First-principles data

At the r²SCAN+rVV10 level, Pm-3m SrTiO3(110) on P-4m2 AlInP2(100) [zincblende (110)] shows an interface separation energy of 1.74 J m-2, a minimum interfacial distance of 1.82 Å and an interface dipole of -2.13 eV.

According to r²SCAN+rVV10, Pnma CaTiO3(010) on Fm-3m CaO(100) has an interface separation energy of 1.02 J m-2, a minimum interfacial distance of 1.97 Å and an interface dipole of 2.30 eV.

According to r²SCAN+rVV10, Fm-3m Cu(100) on Fd-3m SrPd2(100) has an interface separation energy of 2.63 J m-2, a minimum interfacial distance of 2.49 Å and a work function of Cu minus that of SrPd₂ of 0.735 eV.

According to r²SCAN+rVV10, a GaS (0001) [P6₃/mmc]/InN (0001)A [P6₃mc] stack has an interface separation energy of 0.505 J m-2 and a minimum interfacial distance of 1.63 Å.

According to r²SCAN+rVV10, a RbBr (110) [Fm3̄m]/Ca₂SnO₄ (101) [Pbam] stack has an interface separation energy of 0.598 J m-2, a minimum interfacial distance of 2.68 Å and an interface dipole of -0.0988 eV.

At the r²SCAN+rVV10 level, a TiSe₂ (0001) [P3̄m1]/Pm (0001) [P6₃/mmc] stack, coincidence cell 2 shows an interface separation energy of 2.83 J m-2, a minimum interfacial distance of 2.99 Å and a work function of TiSe₂ minus that of Pm of 2.30 eV.

At the r²SCAN+rVV10 level, a NaMgF₃ (010) [Pnma]/SrWO₄ (001) [I4₁/a] stack shows an interface separation energy of 1.20 J m-2, a minimum interfacial distance of 2.09 Å and an interface dipole of 0.0478 eV.

According to r²SCAN+rVV10, P-6m2 MoP(10-10) on P42/mnm SnO2(110), fit 3 (remark: this method failed a lab check: work of separation) has an interface separation energy of 1.87 J m-2.

According to r²SCAN+rVV10, an Al (110) [Fm3̄m]/BaTi₂O₅ (101̄) [C2] stack (remark: this method failed a lab check: work of separation) has an interface separation energy of 1.36 J m-2.

According to r²SCAN+rVV10, a PtAl (100) [P2₁3]/RuGe (100) [P2₁3] stack (remark: this method failed a lab check: work of separation) has an interface separation energy of 3.56 J m-2.

At the r²SCAN+rVV10 level, a Li (110) [Im3̄m]/PbTi₃O₇ (001) [P2₁/m] stack (remark: this method failed a lab check: work of separation) shows an interface separation energy of 3.67 J m-2.

According to r²SCAN+rVV10, a PbSe (100) [Fm3̄m]/InI (010) [Cmcm] stack has an interface separation energy of 0.395 J m-2, a minimum interfacial distance of 3.39 Å and an interface dipole of -0.0658 eV.

According to r²SCAN+rVV10, a Ni (100) [Fm3̄m]/MoO₃ (100) [Pnma] stack (remark: this method failed a lab check: work of separation) has an interface separation energy of 1.53 J m-2.

According to r²SCAN+rVV10, a Sb (0001) [R3̄m]/ZrO₂ (101) [P4₂/nmc] stack (remark: this method failed a lab check: work of separation) has an interface separation energy of 0.357 J m-2.

At the r²SCAN+rVV10 level, a CdS (100) [F4̄3m]/SnSe (010) [Cmcm] stack shows an interface separation energy of 0.469 J m-2, a minimum interfacial distance of 2.84 Å and an interface dipole of 0.484 eV.

At the r²SCAN+rVV10 level, a NbSe₂ (0001) [P6₃/mmc]/CoSi (111) [P2₁3] stack shows an interface separation energy of 2.16 J m-2, a minimum interfacial distance of 2.31 Å and a work function of NbSe₂ minus that of CoSi of 0.938 eV.

According to r²SCAN+rVV10, an AlNbO₄ (110) [C2/m]/ZnTe (110) [F4̄3m] stack has an interface separation energy of 0.568 J m-2, a minimum interfacial distance of 2.02 Å and an interface dipole of -0.502 eV.

At the r²SCAN+rVV10 level, P-62m TaN(10-10) on Pna21 ZnSiN2(120), fit 2 (remark: this method failed a lab check: work of separation) shows an interface separation energy of 4.75 J m-2.

According to r²SCAN+rVV10, Cu (111)/Sn-ended 211 MAX-structured Zr₂SnC (0001) has a work of interfacial separation per unit area of 2.62 J m-2, an effective work of adhesion min(W_sep, 2γ_metal) of 2.62 J m-2, a Young–Dupré contact angle of 65.5 ° and an interlayer distance at the interface of 2.29 Å.

According to r²SCAN+rVV10, a Ge (111) [Fd3̄m]/BaMg₂Sb₂ (0001) [P3̄m1] stack has an interface separation energy of 1.07 J m-2, a minimum interfacial distance of 2.69 Å and an interface dipole of 0.933 eV.

According to r²SCAN+rVV10, Pm-3m YB6(111) on R-3 CaPdF6(01-12) (remark: this method failed a lab check: work of separation) has an interface separation energy of 2.97 J m-2.

At the r²SCAN+rVV10 level, a Ta₂B (001) [I4/mcm]/SrZrO₃ (010) [Pnma] stack (remark: this method failed a lab check: work of separation) shows an interface separation energy of 2.39 J m-2.

At the r²SCAN+rVV10 level, a RbF (100) [Fm3̄m]/LaScO₃ (001) [Pnma] stack shows an interface separation energy of 0.488 J m-2, a minimum interfacial distance of 2.18 Å and an interface dipole of -2.57 eV.

According to r²SCAN+rVV10, Fm-3m SrTe(100) on Fm-3m CaO(100), fit 2 has an interface separation energy of 0.423 J m-2, a minimum interfacial distance of 2.58 Å and an interface dipole of 0.957 eV.

According to r²SCAN+rVV10, a CaSO₄ (100) [Cmcm]/MgTe₂O₅ (010) [Pbcn] stack has an interface separation energy of 0.862 J m-2, a minimum interfacial distance of 2.00 Å and an interface dipole of 0.193 eV.

According to r²SCAN+rVV10, a KErS₂ (101̄4) [R3̄m]/Te₂O₅ (001) [P2₁] stack has an interface separation energy of 0.640 J m-2, a minimum interfacial distance of 2.21 Å and an interface dipole of -0.584 eV.

At the r²SCAN+rVV10 level, an Ar (110) [Fm3̄m]/MoO₃ (100) [Pnma] stack shows an interface separation energy of 0.0927 J m-2, a minimum interfacial distance of 3.25 Å and an interface dipole of -0.121 eV.

According to r²SCAN+rVV10, an AgBr (110) [Fm3̄m]/SiB₃ (110) [Imma] stack, coincidence cell 2 has an interface separation energy of 1.51 J m-2, a minimum interfacial distance of 2.05 Å and an interface dipole of 0.775 eV.

At the r²SCAN+rVV10 level, a KCl (110) [Fm3̄m]/AcOCl (001) [P4/nmm] stack, coincidence cell 2 shows an interface separation energy of 0.364 J m-2, a minimum interfacial distance of 3.13 Å and an interface dipole of -1.14 eV.

According to r²SCAN+rVV10, P63mc CdBr2(0001) [4H polytype] on P-3m1 La2O2S(0001) has an interface separation energy of 0.330 J m-2, a minimum interfacial distance of 3.43 Å and an interface dipole of -0.217 eV.

At the r²SCAN+rVV10 level, a CaO (100) [Fm3̄m]/SrGd₂O₄ (001) [Pnma] stack shows an interface separation energy of 1.21 J m-2, a minimum interfacial distance of 2.35 Å and an interface dipole of -0.890 eV.

At the r²SCAN+rVV10 level, a ScB₁₂ (100) [Fm3̄m]/4H SiC (112̄0) stack (remark: this method failed a lab check: work of separation) shows an interface separation energy of 3.65 J m-2.